Simulation summary

Crystal  Case  Method  Remark  Nuclear quadrupole coupling constant C_Q of ²H [MHz]  Asymmetry parameter η of the electric field gradient tensor
a-InGaZnO4 at a low density of 4.75 g/cm³  H atom (neighbours Ga at 1.57 Å (which has 3 O), In at 2.17 Å (4 O); nearest O at 2.62 and 2.69 Å; H at 2.27 Å) at an O vacancy holding two H (charge 0; as two H on metals; the missing O was bonded to 2 In and 1 Ga; nearest metals Ga at 1.9 Å, In at 2.3 Å, In at 2.3 Å, In at 3.5 Å and Zn at 4.0 Å)  DFT-r2SCAN  such values missed their lab check, which had only other elements; a learned potential made the glass  0.073  0.27